* orthorhombic BaLaAu₁₀ (Pmmm, No. 47): r²SCAN states at the Fermi level 0.46 per eV per atom
* cubic MgNi₆ZnN₂ (Fm3̄m, No. 225): r²SCAN states at the Fermi level 0.52 per eV per atom
* triclinic Bi₂₅TiO₃₉ (P1, No. 1): r2SCAN+U states at the Fermi level 0.13 per eV per atom
* tetragonal BaMgPt₂In (I4̄m2, No. 119): r²SCAN states at the Fermi level 0.46 per eV per atom
* cubic La₂CuIn (Fm3̄m, No. 225): r²SCAN states at the Fermi level 0.88 per eV per atom
* Ca2Pd4Ga3Ge (P-4m2): r²SCAN states at the Fermi level 0.53 per eV per atom
* tetragonal Sr₁₂Sn₄N₃ (P4/mmm, No. 123): r²SCAN states at the Fermi level 0.56 per eV per atom
* Ca2Rh4PdAs3 (P-4m2): r²SCAN states at the Fermi level 0.68 per eV per atom
* monoclinic Zr₂PdGe₂ (C2/m, No. 12): r²SCAN states at the Fermi level 0.48 per eV per atom
* tetragonal TiPd₅Sn (P4/mmm, No. 123): r²SCAN states at the Fermi level 0.22 per eV per atom
* tetragonal Au₆In (P4/mmm, No. 123): r²SCAN states at the Fermi level 0.31 per eV per atom
* La4As3Se (I4/mmm): r2SCAN+rVV10 states at the Fermi level 0.25 per eV per atom
* Ba2CaPdO6 (Fm-3m): r²SCAN states at the Fermi level 0.74 per eV per atom
* trigonal La₂Cu₇Al₁₂ (P3̄, No. 147): r²SCAN states at the Fermi level 0.31 per eV per atom
* monoclinic TiTa₃Mo (Cm, No. 8): r²SCAN states at the Fermi level 1.02 per eV per atom
* monoclinic SrCuMnSe₃ (P2₁/m, No. 11): r²SCAN states at the Fermi level 0.47 per eV per atom
* trigonal Sr₆RhPt₂ (P3̄1m, No. 162): r²SCAN states at the Fermi level 0.45 per eV per atom
* orthorhombic HfRuP (Pnma, No. 62): r²SCAN states at the Fermi level 0.59 per eV per atom
* orthorhombic LiPb₂Br₆ (Pnnm, No. 58): r2SCAN+rVV10 states at the Fermi level 0.68 per eV per atom
* Mg6IrPt5 (P2/m): r²SCAN states at the Fermi level 0.23 per eV per atom
* BaAgAu2 (R-3m): r²SCAN states at the Fermi level 0.22 per eV per atom
* WRhPt6 (I4/mmm): r²SCAN states at the Fermi level 1.10 per eV per atom
* tetragonal ZnCrIrO₆ (P4₂nm, No. 102): r²SCAN states at the Fermi level 0.12 per eV per atom
* monoclinic Pd₈Cu₂In (C2/m, No. 12): r²SCAN states at the Fermi level 0.68 per eV per atom
* monoclinic Ta₃Nb₆W (P2₁/m, No. 11): r²SCAN states at the Fermi level 1.17 per eV per atom
* hexagonal Mo₄GaAlC₂ (P6̄m2, No. 187): r²SCAN states at the Fermi level 0.54 per eV per atom
* hexagonal Zr₂PTe (P6₃/mmc, No. 194): r²SCAN states at the Fermi level 0.38 per eV per atom
* cubic MgNi₄Sb (F4̄3m, No. 216): r²SCAN states at the Fermi level 0.82 per eV per atom
* orthorhombic Ni₂Pt₅Zn (Pbam, No. 55): r²SCAN states at the Fermi level 0.74 per eV per atom
* tetragonal NbCuAl (I4mm, No. 107): r²SCAN states at the Fermi level 0.42 per eV per atom
* monoclinic Na₂Cu₂TiSe₄ (C2/m, No. 12): r²SCAN states at the Fermi level 0.11 per eV per atom
* KEu4F10 (I4/m): r²SCAN states at the Fermi level 1.10 per eV per atom